Calculated properties

monoclinic CuC4ONH7Cl (C2/m) was studied in r2SCAN+rVV10 shifted to the HSE06 gap, where its static index of refraction (electronic only) equals 1.72, its ε_inf equals 2.96, its refractive index n (λ = 589 nm) equals 1.76, its birefringence in the long-wavelength limit equals 0.209, its optical birefringence at 589 nm equals 0.239 and its νd equals 28. Within r2SCAN+rVV10, cubic TcTlCs2Cl6 (Fm-3m) is found to have a hull distance of 75 meV atom⁻¹, a cohesive energy per atom of 3.46 eV per atom, a ρ_calc of 4.20 g cm⁻³ and a formation enthalpy with spin-orbit coupling of -1.597 eV per atom. Within DFT-r2SCAN, monoclinic Zn2RuLa2 (C2/m) (remark: elastically unstable) is found to have a second-order elastic constant C46 of -14.6 GPa. Within r2SCAN+rVV10 shifted to the HSE06 gap, trigonal MgYCsI6 (P312) is found to have an absorption threshold for vertical transitions at α = 1 μm⁻¹ of 4.22 eV, a calculated absorption onset relative to the band gap of 0.02 eV, an absorption threshold for vertical transitions at α = 10 μm⁻¹ of 4.36 eV, an α at 589 nm (direct transitions only) of 0.00 per μm and a η_max of an ideal 0.5 μm thick solar cell (direct transitions only) of 0.0 %. trigonal PdGdSbO6 (P312) was studied in DFT-r2SCAN, where its 5d orbital population per Gd atom (occupied states) equals 1.0, its Gd 5d-band center vs. VBM (occupied states) equals -3.11 eV, its 4f orbital population per Gd atom (occupied states) equals 7.1, its Gd 4f-band center vs. VBM (occupied states) equals -2.76 eV, its 4d orbital population per Pd atom (occupied states) equals 7.8 and its Pd 4d-band center vs. VBM (occupied states) equals -3.55 eV. Within DFT-r2SCAN, tetragonal Sn3Au4AgCa2 (P-4m2) is found to have a mean Bader charge on calcium atoms of 1.48 e, a mean Bader charge on silver atoms of -0.06 e, a mean Bader charge on gold atoms of -0.96 e and a mean Bader charge on tin atoms of 0.32 e. monoclinic Ca2Sr6Ba (C2/m) was studied in DFT-r2SCAN, where its V/N equals 54.6 Å^3/atom. monoclinic LaBaCl5 (C2/c) was studied in r2SCAN+rVV10, where its ratio of bulk modulus to shear modulus equals 2.60, its longitudinal wave velocity equals 3.96 km/s, its shear wave velocity equals 2.00 km/s, its average sound velocity equals 2.24 km/s, its Debye temperature equals 222 K and its minimum phonon thermal conductivity equals 0.49 W/m-K. Within r2SCAN+rVV10, LaIn2SnTe4 (P2/m) is found to have a minimum La–Te interatomic distance of 3.19 angstrom, a minimum Sn–Te interatomic distance of 3.21 angstrom and a minimum In–Te interatomic distance of 3.22 angstrom. monoclinic PuScK2Te4 (P2/m) was studied in r2SCAN+rVV10, where its E_form equals -1.46 eV per atom. LaGdH2Cl4 (P-6m2) was studied in r2SCAN+rVV10, where its V/N equals 21.4 Å^3/atom. Within DFT-r2SCAN, hexagonal Sn3PdLa3Ge2 (P-62m) is found to have a mean Bader charge on lanthanum atoms of 1.42 e, a mean Bader charge on palladium atoms of -0.86 e, a mean Bader charge on tin atoms of -0.33 e and a mean Bader charge on germanium atoms of -1.20 e. orthorhombic PuNaCs2Br5 (Cmc2_1) was studied in r2SCAN+U, where its minimum Na–Br interatomic distance equals 2.76 angstrom, its minimum Pu–Br interatomic distance equals 3.05 angstrom and its minimum Cs–Br interatomic distance equals 3.51 angstrom. Within DFT-r2SCAN, hexagonal GaZn2Ni (P6_3/mmc) is found to have a ⟨V_Bader⟩(Ni) of 13.5 Å³, a ⟨V_Bader⟩(Zn) of 13.3 Å³ and a ⟨V_Bader⟩(Ga) of 14.7 Å³. Within r2SCAN+rVV10, rhombohedral AlCdAsSe (R3m) is found to have a dE_g/dP of 73.9 meV/GPa, a calculated band-gap deformation potential dE_g/d ln V of -4.78 eV, a calculated volume deformation potential of the minimum direct band gap of -4.78 eV and a bulk modulus (K) of 64.7 GPa. Within r2SCAN+rVV10, cubic IrTh6Cl15 (Im-3m) is found to have a hull distance of 6 meV atom⁻¹, a cohesive energy per atom of 5.28 eV per atom, a ρ_calc of 4.97 g cm⁻³ and a formation enthalpy with spin-orbit coupling of -2.303 eV per atom. cubic Rh4Cu3CaO12 (Im-3) was studied in DFT-r2SCAN, where its magnetization M equals 0.05 μ_B/atom. Ru6Al5As (Immm) was studied in DFT-r2SCAN, where its lightness (L*) equals 63, its a* (CIELAB colour) equals -4, its b* equals -11 and its C*ab equals 12. monoclinic In3Te2Se2 (C2/m) was studied in r2SCAN+rVV10, where its calculated band gap equals 0.00 eV. monoclinic ThBaCs2S4 (P2/m) was studied in r2SCAN+rVV10, where its conduction-band effective mass equals 0.64 m0. Within r2SCAN+rVV10, Cs2Li2PaSe4 (C2/m) is found to have a ⟨V_Bader⟩(Cs) of 37.9 Å³, a ⟨V_Bader⟩(Li) of 3.7 Å³, a ⟨V_Bader⟩(Pa) of 21.7 Å³ and a ⟨V_Bader⟩(Se) of 39.8 Å³. orthorhombic HgAg2GeTe2Se2 (Fmm2) was studied in r2SCAN+rVV10, where its absorptive part of the interband relative permittivity at 0.5 eV equals 3.4, its absorptive part of the interband relative permittivity at 0.75 eV equals 4.2, its absorptive part of the interband relative permittivity at 1 eV equals 5.5, its absorptive part of the interband relative permittivity at 1.25 eV equals 5.4, its absorptive part of the interband relative permittivity at 1.5 eV equals 7.4 and its absorptive part of the interband relative permittivity at 2 eV equals 7.8. rhombohedral Al9Y2Ca (R-3m) was studied in DFT-r2SCAN (remark: metallic, and in good metals electrons carry most of the heat), where its electron thermal conductivity ke at 300 K (WF law) equals 22 W/m-K, its ratio of bulk modulus to shear modulus equals 2.14, its longitudinal wave velocity equals 6.21 km/s, its shear wave velocity equals 3.33 km/s, its average sound velocity equals 3.72 km/s, its Debye temperature equals 410 K and its minimum phonon thermal conductivity equals 0.98 W/m-K. hexagonal MoSeS (P-6m2) was studied in r2SCAN+rVV10 shifted to the HSE06 gap, where its calculated absorption onset relative to the band gap equals 0.84 eV, its absorption threshold for vertical transitions at α = 10 μm⁻¹ equals 2.07 eV, its α at 589 nm (direct transitions only) equals 13 per μm and its η_max of an ideal 0.5 μm thick solar cell (direct transitions only) equals 12.9 %. monoclinic In3Rh2Mg2 (C2/m) was studied in DFT-r2SCAN, where its modulus of elasticity in shear equals 29.6 GPa, its E-modulus equals 79.3 GPa, its Poisson's ratio ν equals 0.34, its ρ_calc equals 7.24 g cm⁻³, its bulk modulus (K) equals 78.4 GPa and its universal anisotropy index A^U equals 1.6. rhombohedral InCuPdLa (R3m) was studied in DFT-r2SCAN, where its calculated band gap equals 0.00 eV. orthorhombic SiSeS (Cmmm) was studied in r2SCAN+rVV10, where its absolute value of the nuclear quadrupole coupling constant of sulfur equals 23.0 MHz and its maximum sulfur nuclear quadrupole resonance (NQR) frequency equals 12.2 MHz. Ti2RhPt5 (Pbam) was studied in DFT-r2SCAN, where its unscreened intraband plasma energy equals 3.35 eV, its minimum unscreened plasma energy over polarizations equals 3.26 eV, its solar absorptivity of the opaque material equals 38 %, its light transmittance τv of a 10 nm layer equals 8 %, its spectral width of the indefinite-permittivity range equals 0.00 eV and its ⟨ε2^inter⟩ (800–2500 nm) equals 35. monoclinic NiSr2F7 (P2_1/c) was studied in r2SCAN+U shifted to the HSE06 gap, where its RI at 589 nm (vibration direction 3° from a) equals 1.57, its refractive index at 589 nm for light polarized along b equals 1.58 and its n (λ = 589 nm, E nearly ⊥ ab) equals 1.62. Within DFT-r2SCAN, AgInGa (F-43m) is found to have a B0 of 62 GPa. Within DFT-r2SCAN, La6AuIn (I4/mmm) is found to have an absorptive part of the interband relative permittivity at 3 eV of 8.3 and an absorptive part of the interband relative permittivity at 5 eV of 4.7. Within r2SCAN shifted to the HSE06 gap, orthorhombic AgRb2CsF4 (Cmcm) is found to have an absorption threshold for vertical transitions at α = 1 μm⁻¹ of 4.92 eV, a calculated absorption onset relative to the band gap of 0.24 eV, an absorption threshold for vertical transitions at α = 10 μm⁻¹ of 8.02 eV, an α at 589 nm (direct transitions only) of 0.00 per μm and a η_max of an ideal 0.5 μm thick solar cell (direct transitions only) of 0.0 %.